Q: What does LAK on r2SCAN geometries give for an O atom (bonded to 1 Ga and 2 Zn; 3.06 Å from the defect) at an O vacancy holding one H (charge +1; as H on metal; the missing O was bonded to 2 Ga and 1 Zn; nearest metals Zn at 1.9 Å, Ga at 2.0 Å, Ga at 2.5 Å, Ga at 3.1 Å and Ga at 3.2 Å) in amorphous ternary oxide containing gallium and zinc in a mole ratio of 2 to 1 (remark: such values missed their lab check; a learned potential made the glass)?
A: The C_Q(¹⁷O) is 5.14 MHz.